Formula & Symmetry & Functional & Remark & Net moment [μB per atom] \\
\hline
HgCd3 & Pm-3m & r²SCAN & - & 0.00 \\
Ru$_4$AlGe$_3$ & P4/mmm, tetragonal & r²SCAN & - & 0.00 \\
La$_2$CuScO$_6$ & P2$_1$/c, monoclinic & r2SCAN+U & - & 0.00 \\
NbMo$_3$N$_2$ & P4mm, tetragonal & PBEsol & - & 0.00 \\
La$_2$AlI$_3$ & P-3m1, trigonal & r²SCAN & the magnetic order is undecided & 0.20 \\
Na3AgAu2Se3 & P21/m & r2SCANh & - & 0.00 \\
K$_2$Na$_6$PdGa & P4/nmm, tetragonal & r²SCAN & - & 0.00 \\
Fe$_3$GaAsTe$_3$ & P-3m1, trigonal & r²SCAN & the magnetic order is undecided & 0.91 \\
ScHf$_4$Ag$_2$B$_8$ & P3m1, trigonal & r²SCAN & - & 0.00 \\
Li2MgTi4Pt4In4 & P-42m & r²SCAN & - & 0.00 \\
Ca$_2$FeOsO$_6$ & Pna2$_1$, orthorhombic & r2SCAN+U & - & 0.00 \\
Bi$_3$Fe$_2$GaO$_9$ & Cc, monoclinic & r2SCAN+U & - & 0.00 \\
thallium indium disulfide & R-3m, rhombohedral & r²SCAN & - & 0.00 \\
ScMgSb & P4/nmm & r²SCAN & - & 0.00 \\
ZrNb8 & I4/mmm & r²SCAN & - & 0.00 \\
PaGeTe & P4/nmm, tetragonal & r2SCAN+D4 & - & 0.00 \\
Ni$_3$Si$_2$ & P-3m1, trigonal & r²SCAN & - & 0.00 \\
CsSbO$_3$ & R-3, rhombohedral & r²SCAN & - & 0.00 \\
cesium metavanadate & Pbcm, orthorhombic & r²SCAN & - & 0.00 \\
ordered Hf$_{0.5}$Zr$_{0.5}$N & P6$_3$/mmc, hexagonal & r²SCAN & - & 0.00 \\
Ag$_2$AuPSe$_4$ & Pmn2$_1$, orthorhombic & r²SCAN & - & 0.00 \\
MgCa2SiTe & P4/nmm & HSE06 & - & 0.00 \\
Tb$_3$ZrS$_6$ & Pnnm, orthorhombic & r2SCAN+rVV10 & 4f moments left out & 0.00 \\
Li$_3$Hf$_2$Zr$_2$Ni$_4$In$_3$Pb & Cm, monoclinic & HSE06 & - & 0.00 \\